CsCu2VSe4 in Ama2, elements: metals by r2SCAN => minimum anti-site pair energy 2.33 eV
BaLuCdPSe2 in Cmcm, elements: metals by r2SCAN+rVV10 => minimum anti-site pair energy 1.51 eV
FeNi2Zn in I4/mmm, elements: metals by r2SCAN => minimum anti-site pair energy 0.46 eV
Fe2Co3Si in P-3m1, elements: metals by r2SCAN => minimum anti-site pair energy 0.32 eV